DFT results

Crystal & Space group & Case & Theory & Remark & Result \\
\hline
Al2CeGe2 & P-3m1, #164 & neutral Al vacancy defect (VAl), 30-atom cell & HSEsol & doubtful: the cells may be in different spin or electronic states, so their differences needn't come from the stated change & DOS near EF (about ±0.4 eV) 0.224 states/eV per atom; spin polarization near EF 3.65 %; total magnetization of the cell 6.268 Bohr magnetons; highest spin moment of any atom 0.982 Bohr magnetons \\
Y4PSe2S & P2/m & Sb substituting for P, 1 in 4 & rVV10 & - & DOS near EF (about ±0.4 eV) 0.403 states/eV per atom \\